First-principles data

| Crystal | Symmetry | Case | Functional | Remark | Result |
|---|---|---|---|---|---|
| monoclinic Co2NiCu3Sn2 | Pm | - | SOGGA11 | - | net magnetic moment μ 0.2 μB per atom |
| γ-MnS | - | at 1.5 GPa | r2SCAN meta-GGA | not the ground state | theoretical Eg 0.7 eV |